* aqueous cleavage of the Si-O bond of SiF3-OSO2OH (a cluster model of SiO2 in sulfuric acid) by HF with H3O⁺, with 3 extra water molecules treated explicitly, 1 mol L⁻¹ preassembled etchant, via an associative pathway: ωB97M-V/C-PCM//B3LYP-D4 (remark: this method missed its lab check) Gibbs energy of the intermediate relative to the separated reactants (adduct, 25 °C) -4.1 kJ/mol
* the aqueous cleavage of the Si-O bond of Si(OSiH3)2Cl-OSiH3 (a cluster model of SiO2) by F⁻, 3 further explicit waters, etchant at 1 mol/L, associative path: LC-ωPBE-D3(BJ)/SMD//B3LYP-D4 (remark: this method missed its lab check) Gibbs energy of the intermediate relative to the separated reactants (adduct, 25 °C) 13.9 kJ/mol, Gibbs energy of the product complex relative to the separated reactants (25 °C) 22.5 kJ/mol
* Si-O bond breaking by H3PO4 (aqueous, SiO_xN_y cluster model Si(OSiH3)2(NH2)-OSiH3), extra explicit waters: 3, etchant: 1 M, mechanism: associative: r2SCAN-D4/SMD//B3LYP-D4 (remark: this method missed its lab check) Gibbs energy of the intermediate relative to the separated reactants (adduct, 25 °C) -25.7 kJ/mol